## KInTe2(101) surface [I4/mcm], d_slab = 5.5 Å
PBE results
remark: doubtful: it includes the strain energy of another functional's geometry
surface energy σ: 0.13 J/m²